the aqueous equilibrium [WO2(H3SiO4)2(H2O)2] ⇌ [WO2(H3SiO4)2(OH)(H2O)]⁻ + H⁺, ligand, in any protonation state: silicate by ωB97M-V/SMD//B3LYP-D4 with 12 explicit outer waters (remark: this method missed its lab check; the method's mean absolute error on like measurements is 1.6 log units) -> pKa at 25 °C 4.7, standard Gibbs energy of reaction at 25 °C 27.0 kJ/mol
the gas-phase insertion Pt(CH3)3Cp + SiF2 → Pt(SiF2CH3)(CH3)2Cp by ωB97X-D3(BJ) -> Pt-C distance (broken bond, in the product) 3.45 Å, Pt-C Mayer bond order (broken bond, in the product) 0.00, Pt-Si distance (new bond in the product) 2.25 Å, Pt-Si Mayer bond order (new bond in the product) 0.95, Si-C distance (new bond in the product) 1.85 Å, Si-C Mayer bond order (new bond in the product) 1.13
nitrided SiO2/4H-SiC(11-20), interstitial H (charge -1; 6.8 Å into the 4H-SiC from the interface; nearest its centre are H at 0.0 Å, Si at 1.8 Å and Si at 1.8 Å) in a stack by PBEsol on HSE06 geometries (remark: atoms' shifts narrowly missed their lab check; one small model of the interface) -> initial-state Si 2p binding-energy shift caused by the defect (mean over 4 atoms 1.8 Å from the defect's centre) -0.46 eV, initial-state C 1s binding-energy shift caused by the defect (mean over 6 atoms 2.2 Å from the defect's centre) -0.56 eV, initial-state Si 2p binding-energy shift caused by the defect (mean over 6 atoms 3.6 Å from the defect's centre) -0.41 eV
ethylenediamine-mediated hydrolysis of the Si–O linkage in the SiO2 model compound Si(OSiH3)3-OH under aqueous conditions, with 3 extra explicit water molecules and 1 M etchant, via an associative route by PBE0-D3(BJ)/SMD//B3LYP-D4 (remark: this method missed its lab check; the change with temperature is unreliable) -> log10 of the Eyring rate per bond in s⁻¹ (80 °C, 1 mol/L of etchant) 3.0
α-cristobalite SiO2(101) surface with 4.9 single silanol groups per nm², band of the C-C stretch of CH3 bonded to C (the lower in wavenumber of 2 such; 3 modes per cell) at the reacting site after the step O-H* + Hf(OiPr)4 → O-Hf(OiPr)3* + iPrOH, 1.6 nm² per periodic cell by PBEsol (remark: not checked against measurements; another conformer than in r2SCAN+rVV10; the product may have lower forms) -> infrared intensity (per cell, field normal to the surface) 5.6 km/mol
a-InGaZnO4 obtained at a quenching rate of 3 K ps⁻¹, O atom (bonded to 1 In, 1 Ga and 1 Zn; 2.90 Å from the defect) at interstitial H (charge +1; as a hydroxyl; nearest metals Zn at 2.3 Å, Zn at 2.4 Å, Zn at 2.5 Å, Ga at 2.6 Å and In at 2.9 Å) by r2SCAN (remark: such values missed their lab check; a learned potential made the glass; includes a lasting rearrangement of the glass) -> quadrupole coupling C_Q of ¹⁷O 4.90 MHz, field-gradient asymmetry η 0.78
surface reaction MoCl4* + SiCl3* → MoCl3* + SiCl4* on an Mo/Si-terminated (110) slab of tetragonal MoSi2 by harmonic transition-state theory on r²SCAN+rVV10//rev-vdW-DF2 (remark: the same calculation in rev-vdW-DF2 missed its lab check on barriers) -> log10 of the forward rate constant in s⁻¹ (200 °C, per site at unit coverages) 2.3, log10 of the forward rate constant in s⁻¹ (300 °C, per site at unit coverages) 4.3, log10 of the forward rate constant in s⁻¹ (400 °C, per site at unit coverages) 5.6, log10 of the backward rate constant in s⁻¹ (300 °C, per site at unit coverages) 10.4
SiC (space group P63mc), B4 structure, tensile axis ∥ [2-1-10], uniaxial stress state by r2SCAN -> lowest phonon frequency (over a small supercell's wavevectors without the translations, negative if imaginary, at 22.5% tensile strain) 5.46 THz
α-AlF3(01-12) at the hexacoordinated surface site, ligand transfer F* + AlCl(CH3)2 → CH3* + AlFCl(CH3), which hands CH3 to a top Al atom (originally bonded to 6 F; already with 1 CH3 in place of as many F), 1.92 nm² slab cell by r²SCAN+rVV10 (remark: not checked against measurements; the product has a lower form) -> reaction energy (from the separated reactants to the separated products) 2.18 eV, desorption energy of the gaseous product 2.71 eV
tetragonal-phase (P4mm) PbTiO3(001) with SrO-terminated SrRuO3(001) top and bottom contacts shorted together, 17 cation planes, TiO2 termination, cubic perovskite SrRuO3 electrodes adopting the film's in-plane lattice, abrupt single-domain model, Nb occupying all terminal cation sites at the top interface, polarization vector pointing away from the top interface by LDA on r²SCAN+rVV10 geometries (remark: not checked against measurements; sensitive to the k-mesh; carriers spilled into the film in r2SCAN+rVV10, so barriers and fields reflect a pinned band edge, not the interface) -> out-of-plane electric field in the film (negative if it opposes the polarization) -1.4 MV/cm
vacuum-separated ZrO2 (111) slab containing 6 cation planes and constructed from the non-centrosymmetric orthorhombic structure (space group Pca2_1), polar axis c, 1 OH⁻ on the positive face and 1 H⁺ on the negative face, with 2 La for Zr and 1 O vacancy per 46 Å² cell, dopants in the outermost cation layer at the positive face by LDA on r²SCAN+rVV10 geometries (remark: not checked against measurements; sensitive to the arrangement of H) -> change on doping in the vacuum-level step (polarization's positive face minus polarization's negative face) -1.18 eV
solid Pt(C12H27O4Si)(cod)(Me) (C12H27O4Si has SMILES CC(C)(C)O[Si]([O-])(OC(C)(C)C)OC(C)(C)C), crystalline molecular solid, P21/c symmetry, primitive-cell Z = 4 by rev-vdW-DF2 (remark: this method missed its lab check on differences between like compounds; this functional's sublimation energies depend on the pseudopotentials) -> static sublimation energy (no vibrations) 139.0 kJ/mol, sublimation enthalpy at 298 K (estimated as the static energy minus 2RT) 134.0 kJ/mol, energy to separate the crystal into unrelaxed molecules 152.4 kJ/mol, energy change of a free molecule on relaxing from its shape in the crystal -13.4 kJ/mol